Simulation summary

monoclinic HfO2, interstitial Rh, spin state with total moment 0 μB for defect charge +1 and 1 μB for defect charge 0 by DD-r2SCAN + one-dimensional multiphonon theory with HSE06 coupling (remark: one charge is never the lowest (negative U); from an extrapolated curve; other routes probably dominate; such values missed their lab check badly, and real capture can be far faster) → direct multiphonon capture cross-section at 300 K (electron capture at charge +1) 4.2e-17 cm²
wurtzite GaN, Rh incorporated on the Ga sublattice, spin state with total moment 1 μB for defect charge +1 and 2 μB for defect charge 0 by HISS + one-dimensional multiphonon theory with HSE06 coupling (remark: from an extrapolated curve; other routes probably dominate; such values missed their lab check badly, and real capture can be far faster) → direct multiphonon capture cross-section at 300 K (electron capture at charge +1) 3.7e-23 cm²
diamond cubic Si (space group Fd-3m, No. 227), interstitial Tc, spin state with total moment 1 μB for defect charge 0 and 2 μB for defect charge -1 by DD-r2SCAN + one-dimensional multiphonon theory with HSE06 coupling (remark: other routes probably dominate; such values missed their lab check badly, and real capture can be far faster) → direct multiphonon capture cross-section at 300 K (electron capture at charge 0) 6.7e-21 cm²
4H-SiC (space group P63mc), vacancy of C next to a vacancy of Si, on the hexagonal site of Si and the quasi-cubic site of C, net spin 1 μB at charge +1 and 2 μB at charge 0 by r2SCAN + one-dimensional multiphonon theory with HSE06 coupling (remark: the spin is unsure; may be a broken-symmetry spin state; other routes probably dominate; such values missed their lab check badly, and real capture can be far faster) → direct multiphonon capture cross-section at 300 K (hole capture at charge 0) 1.9e-16 cm²
beta-N4Si3, As incorporated on the N sublattice, 3-fold Si-coordinated N site, mean distance 1.74 Å, total magnetic moment 1 μB for q = -3 and 0 μB for q = -4 by HSE06 + one-dimensional multiphonon theory (remark: it has rearranged away from the named sites; one charge is never the lowest (negative U); an unsure charge correction; the repulsion is overstated; such values missed their lab check badly, and real capture can be far faster) → direct multiphonon capture cross-section at 300 K (electron capture at charge -3) 4e-21 cm², direct multiphonon capture cross-section at 150 K (electron capture at charge -3) 3.8e-23 cm², direct multiphonon capture cross-section at 450 K (electron capture at charge -3) 3.3e-20 cm², direct multiphonon capture coefficient at 300 K (electron capture at charge -3) 5.5e-14 cm³/s, activation energy of the capture cross-section near 300 K (electron capture at charge -3) 0.15 eV
α-quartz O2Si, Fe incorporated on the Si sublattice, spin magnetic moments of 4 and 5 μB in charge states 0 and -1, respectively, metastable in charge state -1 by HISS + one-dimensional multiphonon theory with HSE06 coupling (remark: from an extrapolated curve; other routes probably dominate; depends on where the coupling is taken; such values missed their lab check badly, and real capture can be far faster) → direct multiphonon capture cross-section at 300 K (hole capture at charge -1) 1.4e-21 cm²
InGaZnO4 (space group P2/m), vacancy of O, with its cations ordered, on the O site with 1 Ga + 3 In neighbours at a mean 2.15 Å, net spin 0 μB at charge +2 and 1 μB at charge +1, in a metastable form at charge +1 by HSE06 + one-dimensional multiphonon theory (remark: one charge is never the lowest (negative U); from an extrapolated curve; near or past the s-wave limit, so it only shows fast capture; such values missed their lab check badly, and real capture can be far faster) → direct multiphonon capture cross-section at 300 K (electron capture at charge +2) 1.8e-13 cm², direct multiphonon capture cross-section at 150 K (electron capture at charge +2) 5.1e-14 cm², direct multiphonon capture cross-section at 450 K (electron capture at charge +2) 2.9e-13 cm², direct multiphonon capture coefficient at 300 K (electron capture at charge +2) 4.2e-06 cm³/s, activation energy of the capture cross-section near 300 K (electron capture at charge +2) 0.04 eV
alpha-Al2O3, Cd incorporated on the Al sublattice, spin state with total moment 1 μB for defect charge 0 and 0 μB for defect charge -1 by r2SCAN + one-dimensional multiphonon theory with HSE06 coupling (remark: from an extrapolated curve; other routes probably dominate; depends on where the coupling is taken; such values missed their lab check badly, and real capture can be far faster) → direct multiphonon capture cross-section at 300 K (hole capture at charge -1) 1.5e-14 cm²
zinc-blende GeSi (space group F-43m, No. 216), complex of interstitial F and a Si vacancy, ordered alloy, total magnetic moment 2 μB for q = -1 and 1 μB for q = -2 by r2SCAN + one-dimensional multiphonon theory with HSE06 coupling (remark: the same atoms are lower as another defect; the spin is unsure; one charge would lose its carrier to a band; such values missed their lab check badly, and real capture can be far faster) → direct multiphonon capture cross-section at 300 K (electron capture at charge -1) 4.6e-18 cm²